Calculated properties

crystal  symmetry  case  functional  remark  result
La2TeH4  R-3m  P substituting for Te, 14.3% P  HSE06  -  total magnetic moment per cell 1 μ_B; largest atomic spin magnetic moment 0.298 μ_B
VWCr₂ intermetallic  #225  -  PBEsol  -  bulk modulus 273 GPa
K₂InBiCl₆ (potassium indium bismuth chloride)  #146  Sr atom occupying a K lattice site (site 2 of 2), 1-in-8 replacement  r2SCAN  -  substitution energy -0.38 eV
ordered Mg₂.₅Zn₆.₅Pt₁₀Sn  #79  dopants on nearby sites  HSE06  -  DOS near EF (about ±0.4 eV) 0.184 states/eV per atom
Mg₅AgZn₂ intermetallic  #69  Al atom occupying a Zn lattice site, 1-in-8 replacement  BEEF-vdW  doubtful  substitution energy 0.49 eV
BaMg₉Al₃ intermetallic  #12  Zn atom occupying a Mg lattice site (10-fold site), 1-in-36 replacement  r2SCAN+SOC  doubtful: it includes the strain energy of another functional's geometry  substitution energy -0.23 eV
ordered Li₂TlAlSe₀.₅S₃.₅  #1  -  B1WC  -  theoretical bandgap 2.95 eV
Ta₈Sn intermetallic  #139  (100) slab, 9.8-Å-thick slab  r2SCAN  -  specific surface energy 3.12 J m⁻²